crystal & space group & case & functional & remark & result & measured \\
\hline
AgBiO2 & C2/m & (010) surface, 3.5 Å film & HSE06 hybrid DFT & - & ionization energy 5.60 eV & - \\
ordered Si0.5Ge0.5 & Imm2, orthorhombic & (100) facet, 5.9 Å layer with hydrogen surface passivation & DFT (PBEsol) & - & calculated band gap 1.40 eV & Si0.5Ge0.5 (alloy, amorphous): optical gap = 1.45 eV (film, hydrogenated a-Si,Ge:H, about 50 at.% Ge, glow discharge, Tauc plot) \\
N-melilite (Y2Si3N4O3) & - & Al incorporated on the Si sublattice (Al_Si) (next to 4 N), sublattice concentration 1/12 & DFT (PBEsol) & doubtful & net spin moment of the cell 0.001 μB; largest spin moment on one atom 0.000 μB & - \\
2H-LaBr2 & P63/mmc & sheet, 1 layer & DFT-LDA & - & density of states within about 0.2 eV of the Fermi level 1.440 states/eV per atom & - \\
tungsten vanadium sulfide WVS4 & P-6m2, hexagonal & Nb incorporated on the W sublattice (Nb_W), sublattice concentration 1/4 & PBE+D3(BJ) & - & substitution energy -0.52 eV & - \\
aluminum gallium arsenide Al2GaAs3 & Imm2, orthorhombic & (010) facet, film thickness 18.3 Å & r2SCAN meta-GGA & - & surface energy 0.89 J/m² & - \\
kalsilite (KAlSiO4) & P63, hexagonal & neutral vacancy on the Al sublattice (V_Al), pure-element reservoirs, 42-atom supercell & DFT (PBEsol) & - & formation energy 13.35 eV & - \\
ordered Mg0.5Zn0.5Se & R3m, rhombohedral & (11-20) facet, film thickness 12.2 Å & DFT-LDA & - & ionization energy 5.99 eV & - \\
α-Bi2SeO5 & - & neutral vacancy on the O sublattice (V_O) (site 4 of 6), pure-element reservoirs, 32-atom supercell & r²SCAN+D4 & - & formation energy 2.63 eV & - \\
intermetallic MnNiAl2 & P4/mmm, tetragonal & neutral vacancy on the Al sublattice (V_Al), calculated in a cell of 32 atoms & DFT (PBEsol) & - & mean outward shift of the defect site's first shell of neighbours -0.081 Å; largest shift of a host atom 0.113 Å & - \\
SnGe2SeTe2 & P3m1 & (11-20) surface, 8.5 Å film & DFT (PBE) & - & electron affinity 4.06 eV & - \\
RuNiAl2 & P4/mmm & (110) surface, 4.2 Å film & DFT (PBEsol) & - & work function 4.84 eV & - \\
ordered In0.2Al0.8Sb & R3m, rhombohedral & - & DFT (PBE) & - & lattice constant a 4.465 Å; lattice constant c 54.58 Å; density 4.397 g/cm³; mean distance to the nearest neighbour 2.707 Å; shortest distance between two atoms 2.683 Å & - \\
wurtzite HgSe & P63mc, hexagonal & (10-10) facet, film thickness 15.1 Å & HSE06 hybrid DFT & - & calculated smallest direct gap 0.767 eV & bulk HgSe (F-43m): band gap = 0.0 eV (zero-gap material) \\
Hf2Si3GeN8 & Cm, monoclinic & - & DFT (PBE) & - & hole mass (harmonic mean over directions) 0.965 m_e & - \\
HfZrTaSe6 & Cm & sheet, 2 layers & PBE+D3(BJ) & - & density of states within about 0.2 eV of the Fermi level 0.323 states/eV per atom & - \\
Al2PSb & Pm & - & TPSS & - & calculated band gap 0.74 eV & - \\
MgTiO3 & C2/m & (100) surface, 6.3 Å film & DFT (PBE) & - & electron affinity 3.60 eV & - \\
ordered In0.5Ga0.5Se & - & ultrathin sheet & PBE+D3(BJ) & - & ionization energy 5.34 eV & - \\
rhombohedral BiAlO3 & - & (11-20) facet, film thickness 5.4 Å & DFT (PBEsol) & - & ionization energy 5.17 eV & - \\
AlBN2 & Cm, monoclinic & neutral vacancy on the B sublattice (V_B) (site 2 of 3), pure-element reservoirs, 36-atom supercell & MACE-MPA-0+D3(BJ) (machine-learned potential) & - & formation energy 5.18 eV & - \\
lithium strontium gallium telluride Li3SrGaTe4 & P-43m, cubic & neutral vacancy on the Te sublattice (V_Te), calculated in a cell of 36 atoms & HSE06+D3(BJ) & - & calculated gap between filled and empty levels 1.349 eV & - \\
CsSnICl2 & P4/mmm, tetragonal & - & revTPSS & doubtful: it includes the strain energy of another functional's geometry & formation energy -1.33 eV per atom & - \\
In4TeSe2S & Pm, monoclinic & ultrathin sheet, 2-layer slab & PBEsol+D3(BJ) & - & cleavage energy 0.49 J/m² & - \\